cristobalite-type germanium(IV) oxide (P4_12_12), ε_biax = +1.2% in the (001) plane by DFT-PBEsol => strain perpendicular to the (001) plane -0.586 %
Fe2Co3Ni3 (Pmmm), +4.5% biaxial strain in the (001) plane, other dimensions held by DFT-PBEsol => avg. NN distance rNN 2.503 Å, minimum first-shell distance around Fe 2.500 Å, maximum distance from Fe to its first-shell neighbors 2.581 Å
ordered Hf1.5Zr0.5CN (C2/m), biaxially strained by +2.4% in the (001) plane, cell otherwise fixed by DFT-PBE => density of electronic states g(E) within roughly 0.2 eV on either side of the Fermi level 0.246 states/eV per atom, average in-plane normal stress (+ tensile, − compressive) 12.98 GPa
Fe5Co4Ni (Cmmm) by PET-OMat-S (machine-learned potential) => formation energy -0.03 eV atom⁻¹
Ta2CoNiSi2 (R3m) by PET-OMat-S (machine-learned potential) => softest optical mode frequency at q = 0 (negative if unstable) 105.2 1/cm
CuAu-ordered In0.5Ga0.5Sb by PET-MAD-S 1.6 (machine-learned potential) => energy relative to the R3m ordering -4.752 meV atom⁻¹
Pb2SeSO6 (Pm), ε_biax = +1% in the (010) plane by HSE06@PBE => calculated band gap Eg 4.12 eV
layered perovskite Sr2MoO4 (I4/mmm) by LAK => density of electronic states g(E) within roughly 0.2 eV on either side of the Fermi level 0.344 states/eV per atom
TaFe2Al (Fm-3m), in the unit cell of CrFe2Al by WC => maximum local spin moment 0.000 μB
KYPt2Sb2 (Pmm2) by DFT-PBE => length of lattice vector a 3.778 Å, unit-cell parameter b 4.742 Å, c-axis lattice parameter 8.187 Å, density 8.624 g/cm³, avg. NN distance rNN 2.820 Å
HfNiGe5 (P4/mmm) by DFT-PBEsol => mean atomic volume 17.0 Å³/atom
ordered W0.75Mo0.25Ge0.75Si1.25 (P4mm), biaxially strained by +2.4% in the (001) plane, cell otherwise fixed by DFT-PBE => density of electronic states g(E) within roughly 0.4 eV on either side of the Fermi level 0.169 states/eV per atom
hexagonal InGaO3, ε_biax = +1% in the (0001) plane by DFT-PBEsol => harmonic mean of the directional hole effective masses 1.516 m₀, E_strained − E_unstrained 1.924 meV atom⁻¹, average in-plane normal stress (+ tensile, − compressive) 2.834 GPa
Rb2FCl (P4/mmm) by PET-MAD-S 1.6 (machine-learned potential) (remark: without LO-TO splitting) => highest optical phonon frequency at Γ 183 1/cm
Zn2InAlO5 (P6_3/mmc), ε_biax = -1% in the (0001) plane by DFT-PBEsol => mean atomic volume 11.2 Å³/atom
Ti4O5 (I4/m), under an applied pressure of 12 GPa by GFN1-xTB (tight binding) => density of electronic states g(E) within roughly 0.2 eV on either side of the Fermi level 1.618 states/eV per atom
K6NbVSe8 (R3) by DFT-r2SCAN => formation energy -1.28 eV atom⁻¹
Ba2SnTiO6 (P4mm), +1.5% shear, axes [001] and [100] by DFT (LDA) (remark: doubtful) => harmonic mean of the directional hole effective masses 1.086 m₀
CaAu5 (F-43m) by MACE-MPA-0 (machine-learned potential) => mean atomic volume 20.3 Å³/atom
Ta2CuAl (Pmmm) by DFT-PBE => mean atomic volume 16.0 Å³/atom
Mn3Ag2Al5 (P4/mmm) by DFT-PBEsol (remark: doubtful) => c-axis lattice parameter 18.09 Å
Hg2Cd2S3Se (P3m1), -1% biaxial strain in the (11-20) plane by DFT (LDA) => mean atomic volume 25.2 Å³/atom
La2YLuO6 (P3m1), +1% uniaxial deformation along [0001] by MACE-MPA-0 (machine-learned potential) => E_strained − E_unstrained 0.490 meV atom⁻¹, applied uniaxial stress (σ > 0 for tension) 1.055 GPa
V3Cr3Ga2 (Pmm2) by PET-OMat-S (machine-learned potential) => Hill shear modulus 69.75 GPa, modulus of elasticity (Hill average) 183.2 GPa
TaCu (R-3m) by ADP (force field) (remark: doubtful: it relaxed to a cell whose proportions differ from the given one's by over 8%) => mean atomic volume 16.0 Å³/atom
WTe2 (tungsten(IV) telluride), 2D slab by DFT-PBEsol => work function Φ 4.43 eV
Al4HfZrC5 (R3m), +1.5% uniaxial deformation along [11-20] by DFT-PBE => mean atomic volume 12.1 Å³/atom
WMo3S8 (P-6m2) by PBE+D3(BJ) => softest optical mode frequency at q = 0 (negative if unstable) 21.82 1/cm
ZrVS4, 2D slab by DFT (LDA) => net spin moment 0.16 μ_B/atom
WSn3S3Se5 (P3m1) by rev-vdW-DF2 => mean atomic volume 23.6 Å³/atom
PbHf2SiO8 (P2) by DFT-PBE (remark: doubtful) => harmonic mean of the directional hole effective masses 1.909 m₀
Ga3Al3N5P (Cm), ε_biax = +1.5% in the (001) plane by DFT-PBEsol => mean atomic volume 12.5 Å³/atom